Calculated properties

W(110) (clean surface), reaction Hthd → thd* + H* (by O-H scission; Hthd = 2,2,6,6-tetramethyl-3,5-heptanedione (enol)), in-plane cell area 1.48 nm²; r2SCAN+rVV10; O–H separation at the saddle point for the bond that breaks 1.23 Å; lower bound for the imaginary normal-mode frequency of the first-order saddle point 1477 cm-1
bare Mo(110), reaction iPrOH → OiPr* + H* (by O-H scission; iPrOH = isopropanol), 1.12 nm² cell; r2SCAN+rVV10; O–H separation at the saddle point for the bond that breaks 1.18 Å; lower bound for the imaginary normal-mode frequency of the first-order saddle point 1099 cm-1; zero-point energy of the transition state less that of the separated reactants -0.17 eV
bare TiSi<sub>2</sub> (C54) (001), reaction Hacac → acac* + H* (by O-H scission; Hacac = acetylacetone (enol)), in-plane cell area 1.57 nm²; r2SCAN+rVV10 (remark: other bonds change too; the slab has a lower form); O–H separation at the saddle point for the bond that breaks 1.30 Å; lower bound for the imaginary normal-mode frequency of the first-order saddle point 1314 cm-1; zero-point energy of the transition state less that of the separated reactants -0.17 eV
Ru(0001) (clean surface), reaction phenol → OPh* + H* (by O-H scission), in-plane cell area 1.01 nm²; r2SCAN+rVV10; O–H separation at the saddle point for the bond that breaks 1.30 Å; lower bound for the imaginary normal-mode frequency of the first-order saddle point 1358 cm-1; zero-point energy of the transition state less that of the separated reactants -0.26 eV
bare (100) surface of MgO, etch step *OH + *OH → *O + H2O(g) (H2O forming from OH and a neighbouring OH; once the site has reacted with 2 HBr), A<sub>cell</sub> = 1.41 nm²; r2SCAN+rVV10 (remark: the saddle covers only a later part of the step); O-H distance at the transition state (a bond that the reaction forms) 1.28 Å; oxygen–hydrogen separation in the transition state for the bond that breaks 1.12 Å; O-Mg distance at the transition state (a bond that the reaction breaks, shortest of 5) 2.04 Å; O-Mg distance at the transition state (a bond that the reaction breaks, longest of 5) 4.09 Å
α-cristobalite SiO<sub>2</sub>(101) with a single-silanol surface concentration of 4.9 × 10¹⁴ cm⁻², reaction O-GaMe2* + O → O-GaMe(CH2)* + OH (hydrogen abstraction by a radical; following O-H* + GaMe3 → O-GaMe2* + CH4; the grafted Ga is bonded to one O and one OH of the surface), A<sub>cell</sub> = 1.63 nm²; r2SCAN+rVV10; TS bond length of the new O-H bond 1.32 Å; saddle-point distance R(C···H) of the bond broken in the reaction 1.23 Å; lower limit for the imaginary reaction-coordinate frequency of the activated complex 505 cm-1
unmodified (-111) face of monoclinic-phase ZrO<sub>2</sub>, etch step *OH + *OH → *O + H2O(g) (H2O forming from OH and a neighbouring OH; once the site has reacted with 2 HBr), 1.33 nm² slab cell; r2SCAN+rVV10 (remark: the saddle covers only a later part of the step); O-H separation at the saddle point (bond formed in the reaction) 1.13 Å; oxygen-hydrogen distance in the transition-state geometry, for the bond that breaks 1.36 Å; r‡(O-Zr), shorter of two cleaved bonds 2.27 Å; O–Zr distance at the saddle point, longer of two bonds broken by the reaction 2.52 Å; lower bound on the barrier's imaginary frequency along the reaction coordinate at the transition state 668 cm-1
Cu(111) (clean surface), reaction BuPO3H2 → O2P(OH)Bu* + H* (by O-H scission; BuPO3H2 = butylphosphonic acid), in-plane cell area 1.48 nm²; r2SCAN+rVV10; O–H separation at the saddle point for the bond that breaks 1.41 Å; lower bound for the imaginary normal-mode frequency of the first-order saddle point 1171 cm-1; zero-point energy of the transition state less that of the separated reactants -0.22 eV
Pt(111) (clean surface), reaction Hacac → acac* + H* (by O-H scission; Hacac = acetylacetone (enol)), in-plane cell area 1.07 nm²; r2SCAN+rVV10 (remark: its electronic state is in doubt); O–H separation at the saddle point for the bond that breaks 1.35 Å; lower bound for the imaginary normal-mode frequency of the first-order saddle point 459 cm-1; zero-point energy of the transition state less that of the separated reactants -0.18 eV
α-Al<sub>2</sub>O<sub>3</sub> (0001), clean surface, etch step *OH + *OH → *O + H2O(g) (H2O forming from OH and a neighbouring OH; once the site has reacted with 2 HF), 1.37 nm² slab cell; r2SCAN+rVV10; O-H separation at the saddle point (bond formed in the reaction) 0.99 Å; oxygen-hydrogen distance in the transition-state geometry, for the bond that breaks 1.99 Å; O–Al separation at the saddle point (shortest of 3 bonds broken in the reaction) 1.98 Å; length of the longest of 3 scissile O-Al bonds in the transition-state geometry 2.97 Å; lower bound on the barrier's imaginary frequency along the reaction coordinate at the transition state 124 cm-1
pristine (101) facet of anatase TiO<sub>2</sub>, etch step *OH + *OH → *O + H2O(g) (H2O forming from OH and a neighbouring OH; once the site has reacted with 2 HCl), 1.16 nm² slab cell; r2SCAN+rVV10; O-H separation at the saddle point (bond formed in the reaction) 1.20 Å; oxygen-hydrogen distance in the transition-state geometry, for the bond that breaks 1.28 Å; r‡(O-Ti), shorter of two cleaved bonds 2.16 Å; O–Ti distance at the saddle point, longer of two bonds broken by the reaction 2.22 Å; lower bound on the barrier's imaginary frequency along the reaction coordinate at the transition state 951 cm-1